r²SCAN predicts that a vanadium-on-hafnium substitution in m-HfO2 (net magnetization 0 μB (q = +1), 1 μB (q = 0)) (remark: the host also self-traps holes; such barriers missed their lab check, and real ones can be far lower) has a classical capture barrier from the configuration-coordinate curves (hole capture at charge 0) of 0.09 eV and a Marcus capture barrier (hole capture at charge 0) of 0.05 eV. HSE gives a chlorine–antimony defect pair (Cl_i–Sb_Si) in Si-I (net magnetization 0 μB (q = +2), 1 μB (q = +1)) (remark: one charge is never the lowest (negative U); the pair isn't bound at some charges; from an extrapolated curve; such barriers missed their lab check, and real ones can be far lower) a classical capture barrier from the configuration-coordinate curves (hole capture at charge +1) of 0.10 eV. r²SCAN predicts that carbon at an interstitial site (C_i) in beta-Si3N4 (overall spin moment 1 μB when the defect charge is -3, 0 μB when it is -4, metastable arrangement when it is -3) (remark: one charge is never the lowest (negative U); the same atoms are lower as another defect; an unsure charge correction; such barriers missed their lab check, and real ones can be far lower) has a classical capture barrier from the configuration-coordinate curves (electron capture at charge -3) of 0.00 eV, a Marcus capture barrier (electron capture at charge -3) of 0.01 eV and a Marcus capture barrier (hole capture at charge -4) of 0.88 eV.